{"formula": "Ti2CaO4", "sg": "Cmcm", "case": "point defect Ag_{Ca}, 1/6 substitution", "xc": "r2SCAN", "density of states within about 0.4 eV of the Fermi energy [states/eV per atom]": 0.400}
{"formula": "Ta2MoSi2", "sg": "P4/mbm", "case": "(100) surface, 9.8 Å film", "xc": "MACE-MPA-0 (machine-learned potential)", "E_surf [J m-2]": 2.55}
{"formula": "AuAgS2", "sg": "P21/c", "case": "point defect Vac_{S}⁰ (site 1 of 2), vs. pure elements, 32 atoms/cell", "xc": "PBEsol", "defect formation energy [eV]": 1.68}
{"formula": "CsTiO6I", "sg": "P312", "case": "(11-20) surface, 10.4 Å film", "xc": "HSE06", "EA [eV]": 4.60}